DFT results

[r2SCAN+rVV10//rev-vdW-DF2] reaction SiCl* + H* → HCl* + Si* on Si-terminated MnP-type RhSi(011) (axes b < a < c) (remark: not checked against measurements): ΔrE for separately adsorbed species = 1.11 eV
[rev-vdW-DF2] CH2CCH adsorbed on Si-terminated CoSi2(111) (remark: this method missed its lab check): ΔE_form (ref. CH4(g) and H2(g)) = 3.43 eV